Calculations on orthorhombic Rb₂Ag₂HfO₄ (C222) with MACE-MPA-0 (machine-learned potential) (remark: without LO-TO splitting) yield a highest zone-center phonon frequency of 640 cm⁻¹.

Calculations on tetragonal Pd₆PbSb (P4/mmm) with r2SCAN yield a formation energy of -0.34 eV per atom.

Calculations on Cu3Al5 (C2/m) (at 8 GPa) with r2SCAN yield a longest distance from Cu to its first shell of neighbours of 2.734 Å and a change in volume of -5.961 %.

Calculations on trigonal V₂Pt₂Se₅Te₃ (P3m1) (same cell size and shape as Ta₂Pt₂Se₅Te₃) with rVV10+SOC yield a computed band gap of 0.00 eV.

With r2SCAN, we obtain for Pb4ZnS3Se2 (I4mm) (on the lattice of Pb4CdS3Se2) a mean electron effective mass of 0.25 electron masses.

With DD-r2SCANH, we obtain for cubic Rb₂KNF₆ (Fm3̄m) a computed smallest direct gap of 6.631 eV.

Calculations on rhombohedral Pb₇S₆Se (R3̄) with PET-MAD-S 1.6 (machine-learned potential) yield a bulk modulus of 55 GPa.

With r2SCAN+rVV10, we obtain for tetragonal Pt₅SnP (P4/mmm) a volume of 15.7 Å³ per atom.

Calculations on hexagonal Sn₃ZnN₂ (P6₃/mmc) with PBEsol yield a volume of 16.4 Å³ per atom.

With rVV10, we obtain for C8H6N2O2Se4 (P-1) (on the lattice of C8H6N2O2S4) a hole mass (harmonic mean over directions) of 0.295 m_e.

Calculations on CrCoGe (P-62m) with PBEsol+DMFT yield a largest lasting moment of a d shell in the paramagnet of 2.511 μB and a largest instantaneous moment of a d shell of 3.026 μB.

With PET-OMat-S (machine-learned potential), we obtain for tetragonal Ba₂Ni₄Sn₃Bi (P4̄m2) a volume of 23.0 Å³ per atom.

With MS-PBEl, we obtain for Ba2Mo2CO5 (P4/mmm) a density of states within about 0.2 eV of the Fermi level of 0.289 states/eV per atom.

Calculations on V4Se7S (P3m1) (spins alternating (0001) planes) with HSE06+D3(BJ) (remark: doubtful: it includes the strain energy of another functional's geometry) yield an energy relative to the ferromagnetic start of 19.95 meV per V atom.

Calculations on monoclinic HfTiW₂C₃ (Cm) with PBEsol yield a density of states within about 0.2 eV of the Fermi level of 0.362 states/eV per atom.

With PET-MAD-S 1.6 (machine-learned potential), we obtain for tetragonal ordered Hf₀.₅Ti₀.₅O₂ (P4̄2₁m) a volume of 11.5 Å³ per atom.

With PBEsol+DMFT, we obtain for CrIr7 (Fm-3m) (+3% biaxial strain in the (111) plane, other dimensions held) a computed band gap of 0.00 eV.

Calculations on WC-type NbN (P6̄m2) ([0001]–[112̄0] shear strain: +3%) with CHGNet 0.3.0 (machine-learned potential) yield an energy relative to the unstrained cell of 2.033 meV/atom and a shear stress of 2.031 GPa.

With EAM (force field), we obtain for orthorhombic ZrCoNi (Cmcm) a bulk modulus of 152 GPa.

With SevenNet-0 (machine-learned potential), we obtain for tetragonal PbZnSbF (P4/nmm) a bulk modulus of 44 GPa.

With PET-MAD-S 1.6 (machine-learned potential), we obtain for trigonal Hf₃S₄Te₂ (P3m1) (remark: doubtful: it includes the strain energy of another functional's geometry) a formation energy of -1.54 eV per atom.

Calculations on monoclinic CaTiBr₅ (C2/c) with SevenNet-0 (machine-learned potential) (remark: without LO-TO splitting) yield a highest zone-center phonon frequency of 237 cm⁻¹.

Calculations on tetragonal Na₂FeH₄ (I4/mmm) with PBEsol (remark: doubtful) yield a net magnetic moment of 0.15 μB per atom.

With PBEsol, we obtain for tetragonal RbLiCdSe₂ (I4̄m2) a hole mass (harmonic mean over directions) of 0.458 m_e.